| formula | space group | theory | remark | highest optical phonon frequency at Γ [cm⁻¹] |
|---|---|---|---|---|
| Fe2Mn5 | C2/c, No. 15 | PBEsol | without LO-TO splitting | 331 |
| SnCsSb | P6_3mc, No. 186 | PET-OMat-S (machine-learned potential) | without LO-TO splitting | 157 |
| Fe11Si | Cmmm, No. 65 | PBEsol | without LO-TO splitting | 362 |
| Nb3Ge2 | P4/mbm, No. 127 | PET-OMat-S (machine-learned potential) | without LO-TO splitting | 276 |
| BaRhZn2 | R3m | PET-OMat-S (machine-learned potential) | without LO-TO splitting | 202 |
| NbFeSr2O6 | P2_1/c, No. 14 | PET-OMat-S (machine-learned potential) | not the ground state; doubtful; without LO-TO splitting | 841 |
| ordered SrAuP0.5As0.5 | P-6m2, No. 187 | PBEsol | without LO-TO splitting | 200 |
| AgCsS3 | C2/c, No. 15 | MACE-MPA-0 (machine-learned potential) | without LO-TO splitting | 422 |
| Co2La2Mg | Immm, No. 71 | MACE-MPA-0 (machine-learned potential) | doubtful: it relaxed to a cell whose proportions differ from the given one's by over 8%; without LO-TO splitting | 239 |
| Rh3TiHf2 | P4/mmm, No. 123 | PBEsol | without LO-TO splitting | 234 |
| Hf2B3 | Cmcm | PET-MAD-S 1.6 (machine-learned potential) | without LO-TO splitting | 765 |
| ordered In0.6Al0.4As0.2Sb0.8 | C2, No. 5 | PET-OMAD-S+D3(BJ) (machine-learned potential) | without LO-TO splitting | 339 |